Computed values

cubic LaP [Pm-3m, no. 221] by SCAN (remark: doubtful) → mean Fermi velocity 3.936 10⁵ m/s
O1-NiO2 [P-3m1], +1.6% uniaxial strain along [1-100], other dimensions held by PBEsol+DMFT → largest lasting moment of a d shell in the paramagnet 0.000 μB, largest instantaneous moment of a d shell 1.195 μB